With DFT (r2SCAN), we obtain for stannite-type Cu₂HgSnTe₄ a lattice parameter a of 6.259 angstrom and a cell parameter along the c axis of 12.36 angstrom. As measured, Cu2HgSnTe4 (I-42m) has a = 6.191, c = 12.263 Å (stannite, 300 K).
With hybrid DFT (HSE06), we obtain for Sn_Si in Cu₂HgSiS₄ [Pmn2₁] (sublattice concentration 1/4) a substitution energy E_sub of 1.13 eV.
Calculations on the Ba₄AsBr₅(100) surface [Immm] (7.3-Å-thick slab) with MACE-MPA-0+D3(BJ) (machine-learned potential) yield a surface energy γ of 0.51 J/m².
With hybrid DFT (HSE06), we obtain for the (110) surface of Ti-Ru-Rh-Al compound TiRuRhAl [F-43m] (8.5-Å-thick slab) (remark: doubtful: it includes the strain energy of another functional's geometry) a surface energy γ of 2.83 J/m².
With MACE-MPA-0 (machine-learned potential), we obtain for Ti4Ir2Co [R-3m] a formation energy from the elements of -0.61 eV atom⁻¹.
With DFT (r2SCAN), we obtain for a neutral Ti vacancy in Hf3Ti2Ge3 [P63/mcm] (32-atom cell) a density of electronic states g(E) within roughly 0.4 eV on either side of the Fermi level of 0.552 states/eV per atom.
With DFT (r2SCAN), we obtain for the calcium palladium nickel arsenide Ca₂Pd₃NiAs₄ [P-4m2] a lattice parameter a of 4.279 angstrom and a cell parameter along the c axis of 10.12 angstrom.
With HISS+SOC, we obtain for the (001) surface of iridium indium oxide IrInO₄ [P2/c] (10.6-Å-thick slab) (remark: doubtful) a calculated bandgap of 1.63 eV.
With MACE-MPA-0 (machine-learned potential), we obtain for Cd_Ga in a sheet of BiSb₂GaSe₆ (sublattice concentration 1/4) a substitution energy E_sub of 0.23 eV.
With DFT (r2SCAN), we obtain for the cadmium tin selenide Cd₉SnSe₈ [Cm] (pair arrangement: intermediate) a shortest Sn–Sn distance of 6.950 angstrom.
With PET-OMat-S (machine-learned potential), we obtain for a neutral Ti-on-W antisite in K2TiWN4 [I-4] (40-atom cell, from the pure elements) a defect formation energy of 1.34 eV.
With DFT (r2SCAN), we obtain for the (110) surface of B2CS [I-42d] (8.8 Å film) a calculated smallest direct gap of 1.681 eV.
Calculations on GaAl2B2N5 [Imm2] with mTASK yield an electron band mass of 0.39 m0.
With DFT (PBEsol), we obtain for the (110) surface of TaAu5 [P4/mmm] (8.2 Å film) a density of electronic states g(E) within roughly 0.2 eV on either side of the Fermi level of 0.595 states/eV per atom.
Calculations on Mn_Fe in Sc-Fe-Ga compound ScFe₄Ga [F-43m] (sublattice concentration 1/16) with DFT (PBEsol) yield a substitution energy E_sub of 0.29 eV.
With hybrid DFT (HSE06), we obtain for the barium silver bismuth arsenide BaAg₂BiAs [P4/nmm] (remark: doubtful: it includes the strain energy of another functional's geometry) a formation energy from the elements of -0.54 eV atom⁻¹.